We ran PBEsol ΔSCF on r²SCAN+rVV10 geometries on a C atom (in C2H6N; bonded to 3 H and N; one of 4 alike) of reacted Sn(NMe2)4 (split into C4H12N2Sn (on Mo) and 2 × C2H6N (on Mo)) on clean (110) surface of molybdenum (coverage 0.89 per nm²) (remark: its lab check passed, but had no case like this; other products may be lower) and found that its C 1s core-level binding energy relative to EF (calibrated against one experimental peak) is 285.36 eV.
When an O atom (bonded to 2 In and 1 Ga; 2.16 Å from the defect) at interstitial H (charge +1; as a hydroxyl; nearest metals Zn at 2.6 Å, In at 2.6 Å, In at 2.6 Å, Zn at 3.0 Å and Ga at 3.0 Å) in In-Ga-Zn oxide (amorphous, 2:1:1 metal atomic ratio) is calculated with HSE06 on r²SCAN geometries (remark: such values missed their lab check; a learned potential made the glass), the ¹⁷O C_Q is 4.59 MHz.
We ran DD-r²SCAN on a Cd-for-Si substitution (Cd(Si)) in beta-Si3N4 (net spin 1 μB at charge +1 and 2 μB at charge 0) (remark: the spin is unsure; a lower electronic state was found; such values missed their lab check) and found that its Eem^vert (e⁻ capture, initial q = +1) is 2.33 eV and its E_abs for hole photoemission to the valence band from q = +1 (vertical) is 4.62 eV.
We ran HSE06 on r²SCAN geometries on a Ga atom (bonded to 4 O; 3.17 Å from the defect) at an O vacancy (charge +2; the missing O was bonded to 2 Ga and 1 Zn; nearest metals Zn at 2.6 Å, Ga at 2.9 Å, Ga at 3.0 Å, Ga at 3.1 Å and Ga at 3.2 Å) in amorphous Ga-Zn-O with Ga:Zn = 2:1 (remark: such values missed their lab check; a learned potential made the glass) and found that its quadrupole interaction constant C_Q of the ⁷¹Ga nucleus is 15.0 MHz.
We ran HSE06 on r²SCAN geometries on an O atom (bonded to 2 In and 1 Ga; 2.73 Å from the defect) at an O vacancy holding one H (charge -1; as H on metal; the missing O was bonded to 1 In, 2 Ga and 1 Zn; nearest metals Ga at 1.8 Å, Ga at 2.1 Å, In at 2.3 Å, Zn at 2.4 Å and In at 3.7 Å) in a-InGaZnO4 (remark: such values missed their lab check; a learned potential made the glass; metals trap two of the electrons, and in HSE06 such forms are almost never as stable as charge +1) and found that its ¹⁷O C_Q is 4.95 MHz.
When N on C's site next to O on C's site in C (Fd-3m) (in its lowest form at each charge) is calculated with DD-r²SCAN, the lowest eigenvalue of the elastic dipole tensor in charge state 0 (positive for lattice expansion) is -8.1 eV, the median of the three elastic dipole tensor eigenvalues for the defect with charge 0 (positive when the crystal tends to expand) is 14.1 eV and the highest principal component of the elastic dipole tensor, P_max (charge state 0, positive for expansion of the host) is 26.4 eV.
We ran rev-vdW-DF2 on the bond scission of adsorbed CH3NCH2 that gives CH2NCH2* and H* on copper (111) and found that its transition-state C–H bond length for the bond being broken is 1.65 angstrom, its transition-state imaginary-mode wavenumber with immobile slab atoms, sign dropped is 992 cm-1, its transition-state net Bader charge of the adsorbate is -0.43 e and its ΔZPE‡ (forward) is -0.20 eV.
When the 180° wall between polar domains on the (31-40) plane of wurtzite SiC (an IDB* with a kink every 3½ cells, whose step moves those kinks) is calculated with r²SCAN+rVV10 (remark: not checked against measurements), the γDW is 530.5 mJ/m², the DW migration barrier (whole wall, one step) is 281.3 mJ/m², the electric field at which the barrier to whole-wall motion vanishes at 0 K is 37 MV/cm and the polarization change across the domain wall is 382.8 μC/cm².
When an O atom (bonded to 3 Ga; 3.61 Å from the defect) at an O vacancy holding one H (charge -1; as H on metal; the missing O was bonded to 3 Ga; nearest metals Ga at 1.9 Å, Ga at 2.0 Å, Ga at 2.6 Å, Ga at 3.2 Å and Ga at 3.4 Å) in amorphous In-Ga-O with In:Ga = 1:5 is calculated with HSE06 on r²SCAN geometries (remark: such values missed their lab check; a learned potential made the glass; metals trap two of the electrons, and in HSE06 such forms are almost never as stable as charge +1), the ¹⁷O C_Q is 4.39 MHz.
We ran r²SCAN on Al1 Ru1 (Pm-3m) (under a constant hydrostatic tension of 2 GPa, in shear on (110) along [001], other stresses relaxed, stress and strain counted from the hydrostatic state) (remark: not checked against measurements; run without spin, though a magnetic state lies lower at the highest stress; approximate; only a few wavevectors were tested) and found that its ideal strength (true stress, limited by phonon instability) is 17.3 GPa and its engineering shear strain at which the crystal first becomes unstable is 18.2 %.
When the gas-phase dissociative electron attachment e⁻ + HfCl3(OEt) → HfCl2(OEt) + Cl⁻ is calculated with PBE0-D3(BJ)//ωB97X-D3(BJ) (remark: not checked against measurements), the thermodynamic threshold (T = 0 K) is 1.72 eV.
When substitutional C at the Ta site 1.3 Å below the Al-terminated Al3Ta(110) surface (C relaxes off the site) is calculated with RPBE on rescaled rev-vdW-DF2 geometries (remark: the same calculation in rev-vdW-DF2 missed its lab check on pure metals), the substitutional defect formation energy (μ_C from gaseous CH4 minus 2 H2, μ_Ta from bulk solid Ta) is 4.77 eV and the segregation energy E_seg with respect to the same type of site at a depth of 4.0 Å (negative if this site is favoured) is 0.05 eV.